Crystal	Symmetry	Case	Theory	Remark	Result	expt.
hexagonal WCoP2	No. 194	-	SOGGA	-	density of states within about 0.2 eV of the Fermi level 0.463 states/eV per atom	-
tetragonal In2SrBa	No. 123	-	r2SCAN	-	volume 36 Å³ per atom	-
hexagonal RuTiAs	No. 189	-	PBEsol	-	density of states within about 0.2 eV of the Fermi level 0.765 states/eV per atom; shear modulus (Hill average) 89.70 GPa; Young's modulus (Hill average) 235.9 GPa; elastic constant C11 351.8 GPa; elastic constant C12 157.9 GPa; elastic constant C13 148.4 GPa	-
cubic strontium gallate	No. 227	at the lattice parameters of SrSc2O4	r2SCAN	-	mean distance to the nearest neighbour 2.158 Å; mean distance from the Ga site to its 6 nearest neighbours 2.123 Å	-
trigonal TaSi3C4	No. 156	-	MS-PBEl	doubtful: it includes the strain energy of another functional's geometry	formation energy 0.0 eV per atom	-
V2InN	R-3m	-	HSE06	-	density of states within about 0.2 eV of the Fermi level 0.645 states/eV per atom; mean Fermi velocity 4.145 10⁵ m/s	-
rhombohedral InCd2NaBr6	No. 146	-	HSE06	-	calculated band gap 1.8 eV	-
orthorhombic V2Nb3	No. 69	-	LDA	-	density of states within about 0.4 eV of the Fermi level 1.494 states/eV per atom	-
trigonal V3Ti3C2N4	No. 156	-	MACE-MPA-0 (machine-learned potential)	-	formation energy -1.2 eV per atom	-
monoclinic CdMg5Te6	No. 6	-	PBEsol+D3(BJ)	-	volume 33 Å³ per atom	-
ZnS	P3m1	-	PET-OMAD-S (machine-learned potential)	-	mean lattice thermal conductivity at 300 K 31.57 W/(m K); lattice thermal conductivity across the c axis at 300 K 33.10 W/(m K); lattice thermal conductivity along the c axis at 300 K 28.50 W/(m K); mean lattice thermal conductivity at 300 K with a single isotope of each element 35.43 W/(m K)	ZnS (F-43m): thermal conductivity = 27 W/(m K) (m-ZnS grade); ZnS (wurtzite, P63mc): thermal conductivity = 27 W/(m K) (in the basal plane); ZnS (zincblende, F-43m): thermal conductivity = 26.4 W/(m K) (273 K, mineral)
orthorhombic Li4RbCsAs2	No. 25	-	r2SCAN	-	volume 26 Å³ per atom	-
rhombohedral SnSi4	No. 166	-	HSE06	-	calculated band gap 0.6 eV	-
monoclinic TiZrSe4Br4	No. 5	at the lattice parameters of ZrTiS4Br4	r²SCAN+D3(BJ)	without LO-TO splitting	highest zone-center phonon frequency 340 cm⁻¹	-
orthorhombic In3Fe2Mn	No. 65	-	r2SCAN	-	density 8.271 g/cm³; mean distance to the nearest neighbour 2.841 Å; lattice constant a 4.116 Å; lattice constant b 12.43 Å; lattice constant c 4.011 Å; mean distance from the In site to its 12 nearest neighbours 2.893 Å	-
rhombohedral SnGa2GeSe2	No. 160	-	rVV10	-	shear modulus (Hill average) 15.61 GPa; Young's modulus (Hill average) 40.45 GPa; elastic constant C11 68.86 GPa; elastic constant C12 26.83 GPa; elastic constant C13 17.29 GPa; elastic constant C33 45.35 GPa	-